Simulation summary

SnPt₆Ni₅ [Immm]; r2SCAN + SOC; orbital magnetic moment of tin with spins along the a axis: -0.005 Bohr magnetons; Sn orbital moment for magnetization along the c axis: -0.006 Bohr magnetons
zinc blende GeSi, Er on the Si site; r2SCAN with HSE06 band edges (remark: 4f levels left out); charge-state transition level (+/0) referenced to the VBM: 0.22 eV; charge-state transition level (+/0) under the CBM: 0.88 eV; charge-state transition level (0/−) referenced to the VBM: 0.47 eV; charge-state transition level (0/−) under the CBM: 0.63 eV
In₃AuNi₂Y₃ [P6̄2m], Au-197 Mossbauer data; r²SCAN; quadrupolar splitting for Au: 1.41 mm/s; principal EFG component Vzz at the Au site: 13.3 ×10²¹ V/m²; EFG asymmetry (Au): 0.00
tetragonal CeC2 [I4/mmm]; r²SCAN; energy of the lowest plasmon mode: 14.16 eV; width of the hyperbolic region: 0.00 eV
Sn₄GeTe₄Se [R3m], electron carriers; r2SCAN + SOC (remark: The undoped crystal's own electrons and holes change the coefficient by 10 μV/K or more up to 10¹⁸ per cm³ at 300 K, up to 10¹⁹ at 600 K and up to 10²⁰ at 900 K, and the second set's often at heavier doping and lower temperature too. Those values hang on the gap, and on giving electrons and holes the same relaxation time. r2SCAN usually makes a gap too narrow. HSE06 gives these bands a gap of 0.17 eV); Seebeck coefficient at 600 K and a carrier concentration of 1e+21 cm⁻³: -92 uV/K
Al₅Fe₆Ge [P2/m]; r²SCAN; bulk modulus K: 139 GPa
MoWO₆ [Amm2], Nb on the W site, growth conditions giving the lowest defect formation energy; r2SCAN with HSE06 band edges; defect formation energy at the valence band maximum (q = -1): 2.49 eV
AuSc₂As [Cmcm], Au-197 Mossbauer data; r²SCAN; quadrupolar splitting for Au: -3.95 mm/s; principal EFG component Vzz at the Au site: -36.9 ×10²¹ V/m²; EFG asymmetry (Au): 0.23
Mg8Ir2Ag [C2/m], 193Ir Mössbauer spectrum; r²SCAN; quadrupolar splitting for Ir: -0.75 mm/s; principal EFG component Vzz at the Ir site: -4.87 ×10²¹ V/m²; EFG asymmetry (Ir): 0.11
La6RhIrIn2 [R-3], 193Ir Mössbauer spectrum; r²SCAN; quadrupolar splitting for Ir: 0.94 mm/s; principal EFG component Vzz at the Ir site: 6.11 ×10²¹ V/m²; EFG asymmetry (Ir): 0.00
Sr on InAlAs2(001); r2SCAN with HSE06 band edges (remark: this method failed a lab check: a barrier's change between two contacts on one III–V crystal; this method failed a lab check: a barrier's change between two nitrides or other such compounds on Si or Ge); n-type Schottky barrier height: 0.14 eV; p-type Schottky barrier height: 1.22 eV
PdNi₉Fe₂ [P4/mmm]; r2SCAN + SOC; anisotropy constant K: 0.0086 MJ/m³; magnetocrystalline anisotropy energy: 0.0006 meV per magnetic atom
ZnIr₂Mo [P4/mmm], Ir-193 Mossbauer data; r²SCAN; quadrupolar splitting for Ir: 2.41 mm/s; principal EFG component Vzz at the Ir site: 15.6 ×10²¹ V/m²; EFG asymmetry (Ir): 0.00
beta-PbTeO₃; r²SCAN; rms atomic displacement of lead per Cartesian direction at 0 K: 0.037 angstrom; rms atomic displacement of tellurium per Cartesian direction at 0 K: 0.036 angstrom; rms atomic displacement of oxygen per Cartesian direction at 0 K: 0.067 angstrom
Cu2NiIrO6 [P1]; r2SCAN+U; principal EFG component Vzz at the Ir site: 5.57 ×10²¹ V/m²; EFG asymmetry (Ir): 0.81
SrMg2Au2Ge2 [R-3m]; r²SCAN; principal EFG component Vzz at the Au site: 21.3 ×10²¹ V/m²; EFG asymmetry (Au): 0.00; Au quadrupolar coupling magnitude: 282 MHz; highest zero-field quadrupole resonance frequency of the Au nuclei: 141 MHz